First-principles data

At the r2SCAN level, PdPt6Zn [P4/mmm] shows a volume of 15 A^3/atom.

According to r2SCAN, Au3PSr2 [Pmm2] has a heat of formation of -0.9 eV atom⁻¹.

At the r²SCAN+rVV10 level, Bi3Te [Pmmn] shows a small-sphere absorption in water over the 400–700 nm range of 4.2 μm²/μm³ and a small-sphere absorption in water over the 700–1350 nm range of 0.84 μm²/μm³.

According to r²SCAN+U shifted to the HSE06 gap, CrO24P6Ti3V2 [R3] has a calculated onset–gap separation (E_onset − E_gap) of 0.01 eV, a photon energy hν at the 10 per micron onset of direct absorption of 1.64 eV, an α_dir(589 nm) of 1.4 per μm and a maximum theoretical PV efficiency for a 0.5-micrometer-thick absorber (direct absorption only) of 20.1 %.

At the r2SCAN level, KS2Tm [R-3m] shows a hole effective mass mh* in the (001) plane of 0.61 m_0 and a hole effective mass along the c axis of 4.3 m_0.

At the HSE06 level, C10H6Cl6HgN2 [P-4b2] shows a calculated bandgap of 4.1 eV.

At the r2SCAN level, CN4Ti8 [P-4m2] shows a worst-axis ρ0λ of 18.8 ×10⁻¹⁶ Ω m².

According to r²SCAN+U+rVV10, Cl8Fe2PdTl [C2/m] has a CB effective mass mn* within the layers of 5.8 m_0, an electron effective mass mn* (density of states) of 12 m_0, an effective density of states for electrons at T = 300 K of 1.1e+21 cm⁻³, a CB1–CB2 separation within the CBM spin channel of 0.00 eV, an effective mass of holes of 2.3 m_0 and an effective mass of holes within the layers of 1.8 m_0.